Simulation summary

## cubic boron nitride, Ni_B defect, 1/27 substitution
r2SCAN0 results
remark: doubtful
calculated widest band gap in the vicinity of the Fermi level: 3.512 eV
experimental value: undoped BN (cubic, F-43m): band gap 6.36 eV (indirect)

## BaPbHf2O6 (Pmm2)
HSEsol results
calculated widest band gap in the vicinity of the Fermi level: 4.800 eV
calculated gap between the highest occupied and lowest unoccupied levels: 4.800 eV

## InGa4As4Sb (Imm2)
PET-OMAD-S (machine-learned potential) results
formation energy from the elements: -0.23 eV atom⁻¹

## CoSi (R-3m)
HSE12 results
mean density of states in a window of roughly ±0.4 eV centred on EF: 0.092 states/eV per atom
spin polarization near EF: 44.30 %
maximum local spin moment: 1.069 μB